{"formula": "Cs₃TeO₃F₃", "sg": "R3, rhombohedral", "case": "N-for-O substitution (N_O), 1-in-9 replacement", "xc": "r2SCAN", "energy of substitution [eV]": 4.9}